HSE06 on r2SCAN geometries run on a-Ga-Zn-O (cation ratio Ga:Zn = 1:2), Zn atom (with a share of the trapped electrons; neighbours O at 2.01, 2.04 and 2.08 Å; nearest metal Zn at 2.50 Å; 1.87 Å from the defect) at an O vacancy with one H 3.9 Å away (charge -1; as H on metal; the missing O was bonded to 4 Zn; the metals nearest to the vacant site are Zn at 1.6 Å, Zn at 1.8 Å, Zn at 1.9 Å, Zn at 2.1 Å and Zn at 2.9 Å) (remark: such values missed their lab check; a learned potential made the glass; it may ionize in a larger cell; metals trap two of the electrons, and in HSE06 such forms are almost never as stable as charge +1) finished: quadrupole coupling C_Q of ⁶⁷Zn = -17.7 MHz, field-gradient asymmetry η = 0.87
LAK on r2SCAN geometries run on a-In-Zn-O (cation ratio In:Zn = 1:2), Zn atom (bonded to 4 O; 3.97 Å from the defect) at an O vacancy with one H 2.6 Å away (charge -1; as H on metal; the missing O was bonded to 2 In and 1 Zn; the metals nearest to the vacant site are Zn at 1.7 Å, In at 1.7 Å, In at 1.9 Å, In at 3.2 Å and Zn at 3.7 Å) (remark: such values missed their lab check; a learned potential made the glass; metals trap two of the electrons, and in HSE06 such forms are almost never as stable as charge +1) finished: quadrupole coupling C_Q of ⁶⁷Zn = 17.2 MHz
r²SCAN run on a-Ga-Zn-O (cation ratio Ga:Zn = 2:1), Zn atom (bonded to 4 O at 1.91 to 2.07 Å), defect-free, melt-quenched sample 8 (remark: such values missed their lab check; a learned potential made the glass) finished: quadrupole coupling C_Q of ⁶⁷Zn = -14.6 MHz, field-gradient asymmetry η = 0.44
r²SCAN run on amorphous In-Ga-Zn oxide (In:Ga:Zn = 1:1:4), Zn atom (with a share of the trapped electrons; neighbours O at 2.03, 2.14, 2.21 and 2.49 Å; nearest metal Zn at 2.58 Å; 1.62 Å from the defect) at an O vacancy (charge 0; the missing O was bonded to 3 Zn; nearest metals Zn at 1.6 Å, Zn at 1.7 Å, Zn at 2.1 Å, Zn at 3.0 Å and Zn at 3.0 Å) (remark: such values missed their lab check; a learned potential made the glass) finished: quadrupole coupling C_Q of ⁶⁷Zn = 16.2 MHz, field-gradient asymmetry η = 0.60